Computed values

| formula | system | theory | remark | result |
|---|---|---|---|---|
| bare wurtzite ZnO(10-10) | ordered monolayer of the carboxylic acid C5H10O2 (R-COOH → RCOO* + H*, R = butyl, H* on a surface anion), 2.98 molecules per nm², 1 per cell | optB88-vdW on rev-vdW-DF2 geometries | not checked against measurements | reaction energy per molecule (from the uncoated surface and the gas, negative if favourable) -2.87 eV |
| clean Ti(0001) single-crystal surface | ordered monolayer of the thiol C12H26S (R-SH → RS* + ½ H2, R = dodecyl), 4.49 × 10¹⁴ molecules/cm², 1 per cell | optB88-vdW on rev-vdW-DF2 geometries | not checked against measurements; r2SCAN+rVV10's magnetism here may be an artefact; without spin, though the layer may be magnetic | reaction energy per molecule (from the uncoated surface and the gas, negative if favourable) -4.08 eV |
| bare tetragonal SrTiO3(001), SrO-ended | ordered monolayer of the sulfonic acid C4H10O3S (R-SO3H → RSO3* + H*, R = butyl, H* on a surface anion), 4.95 × 10¹⁴ molecules/cm², 3 per cell | r2SCAN+rVV10 on rev-vdW-DF2 geometries | not checked against measurements | reaction energy per molecule (from the uncoated surface and the gas, negative if favourable) -2.96 eV |
| adsorbate-free β-phase Ga2O3(010) | ordered monolayer of C6H6O (R-OH → RO* + H*, R = phenyl, H* on a surface anion), 4.37 × 10¹⁴ molecules/cm², 3 per cell | optB88-vdW on rev-vdW-DF2 geometries | not checked against measurements; the uncoated surface has a lower, rebuilt form | reaction energy per molecule (from the uncoated surface and the gas, negative if favourable) -2.27 eV |
| clean monoclinic ZrO2(-111) | ordered monolayer of the thiol C12H23F3S (R-SH → RS* + H*, R = 12,12,12-trifluorododecyl, H* on a surface anion), 4.51 × 10¹⁴ molecules/cm², 2 per cell | optB88-vdW on rev-vdW-DF2 geometries | not checked against measurements; protons moved, so the layer isn't quite the equation's product | reaction energy per molecule (from the uncoated surface and the gas, negative if favourable) -2.29 eV |
| adsorbate-free rutile-type TiO2(110) | ordered monolayer of the thiol C6HF5S (R-SH → RS* + H*, R = pentafluorophenyl, H* on a surface anion), 2.61 × 10¹⁴ molecules/cm², 1 per cell | r2SCAN+rVV10 on rev-vdW-DF2 geometries | not checked against measurements; sensitive to the slab's thickness | reaction energy per molecule (from the uncoated surface and the gas, negative if favourable) -1.31 eV |
| clean θ-TaN(0001) (Ta-terminated) | ordered monolayer of the amine C4H11N (R-NH2 → RNH2*, R = butyl), 5.38 × 10¹⁴ molecules/cm², 2 per cell | BEEF-vdW on rev-vdW-DF2 geometries | not checked against measurements; the uncoated surface has a lower, rebuilt form | reaction energy per molecule (from the uncoated surface and the gas, negative if favourable) -0.85 eV |
| clean Ir(111) single-crystal surface | ordered monolayer of the phosphonic acid C18H39O3P (R-PO(OH)2 → RPO3H* + ½ H2, R = octadecyl), 4.49 × 10¹⁴ molecules/cm², 2 per cell | rev-vdW-DF2 | not checked against measurements; a thicker slab probably binds a little more strongly; a proton has passed between the heads, so the equation gives their average form | reaction energy per molecule (from the uncoated surface and the gas, negative if favourable) -2.64 eV; reaction energy per area (from the uncoated surface and the gas, negative if favourable) -11.9 eV/nm² |
| clean Ni(111) single-crystal surface | ordered monolayer of the thiol C6H6S (R-SH → RS* + ½ H2, R = phenyl), 3.85 × 10¹⁴ molecules/cm², 2 per cell | BEEF-vdW on rev-vdW-DF2 geometries | not checked against measurements; a ring has leant over, and binds through its carbons | reaction energy per molecule (from the uncoated surface and the gas, negative if favourable) -1.17 eV |
| clean Au(111) single-crystal surface | ordered monolayer of the sulfonic acid C12H26O3S (R-SO3H → RSO3* + ½ H2, R = dodecyl), 3.43 × 10¹⁴ molecules/cm², 1 per cell | rev-vdW-DF2 | not checked against measurements; without the herringbone reconstruction | reaction energy per molecule (from the uncoated surface and the gas, negative if favourable) -0.98 eV; reaction energy per area (from the uncoated surface and the gas, negative if favourable) -3.4 eV/nm²; work function of the uncoated surface 5.46 eV |